Simulation summary

HSE06 on r2SCAN geometries gives an O atom (bonded to 2 In and 2 Zn; 3.15 Å from the defect) at an O vacancy (charge 0; the missing O was bonded to 1 In, 1 Ga and 2 Zn; nearest metals Ga at 1.6 Å, In at 1.7 Å, Zn at 2.4 Å, Zn at 2.5 Å and Zn at 3.5 Å) in amorphous 4:1:1 indium-gallium-zinc oxide (remark: such values missed their lab check; a learned potential made the glass) a quadrupole coupling C_Q of ¹⁷O of -1.79 MHz.